DFT results

the reaction Ni(CO)4* → Ni(CO)3* + CO* on Al/Ni-terminated NiAl(110) precovered with 4.3 CO per nm² (0.94 nm² cell) was studied in rev-vdW-DF2 (remark: this method missed its lab check on clean surfaces' barriers), where its ΔEa,app (covered − clean), with gas-phase reference states equals 0.04 eV.
AlMe2Cl adsorbed on β-Si3N4(0001) with 6.0 OH and 6.0 NH per nm² (coverage 0.67 per nm², intact) was studied in r2SCAN+rVV10 (remark: the surface is metastable, as it has a lower form; a bond of the surface opens), where its Bader charge on the adsorbate (net, positive for electron loss) equals 0.04 e and its shift in the local vacuum level above the surface upon adsorption equals 0.51 eV.
an isolated neutral Cu–As atom pair (lowest electronic state found, relative to the separate atoms) was studied in scalar-relativistic r2SCAN (remark: not checked against measurements), where its two-body interaction energy at 0.6 Å separation equals 833.4 eV, its two-body interaction energy at 0.7 Å separation equals 481.3 eV, its two-body interaction energy at 0.8 Å separation equals 285.6 eV, its two-body interaction energy at 0.9 Å separation equals 166.6 eV, its two-body interaction energy at 1 Å separation equals 97.89 eV and its two-body interaction energy at 1.1 Å separation equals 58.91 eV.
Within r2SCAN+rVV10, a free-standing (001) slab of monoclinic (P21/c) HfO₂ with 12 cation layers (bare) (remark: not checked against measurements; the k-mesh can miss a band edge) is found to have an E_vac − E_VBM averaged over both surfaces of 7.39 eV, an Eea averaged over the two sides of 3.21 eV and a calculated Eg (counting any surface states) of 4.19 eV.
Within ωB97M-V//ωB97X-D3(BJ), the gas-phase dissociative ionization e⁻ + ReO3(OH) → ReO3 + OH⁺ + 2 e⁻ (remark: not checked against measurements) is found to have a thermochemical onset at 0 K of 17.48 eV.
Within ωB97X-D3(BJ), an intermediate of the gas-phase reaction MoOF4 + HOSiH2OSiH2OH → MoO(OSiH2OSiH2OH)F3 + HF (singlet, whose only reacting bonds are the old H-O and the new H-F, off the path; path: proton relay through the neighboring OH; second reactant: a molecular model of a pair of neighbouring silanols; surface modeled: silica) is found to have a molybdenum–fluorine distance for the bond that the reaction cleaves of 3.79 angstrom, a Mayer bond order of the reaction's scissile Mo–F bond of 0.00, a H-O distance (shorter bond that the reaction breaks) of 0.98 Å, a H-O Mayer bond order (shorter bond that the reaction breaks) of 0.87, a H-O distance (longer bond that the reaction breaks) of 4.65 Å and a H-O Mayer bond order (longer bond that the reaction breaks) of 0.00.
Within rev-vdW-DF2, the band of the S-H stretch of SH2 bonded to Zn (mixed with the S-H stretch of SH bonded to Zn; the highest in wavenumber of 6 such; one mode per cell) on sphalerite-type ZnS(110) with a 2:1 mix of molecular and dissociated (SH + H) H₂S, totaling one molecule per surface Zn (1.2 nm² cell) is found to have a harmonic frequency of 2540 cm⁻¹.
C2H2 adsorbed on bare Rh(111) (coverage 1.01 per nm², intact) was studied in r2SCAN+rVV10 (remark: this method missed its lab check), where its Ead (negative values indicate attraction to the surface) equals -3.10 eV.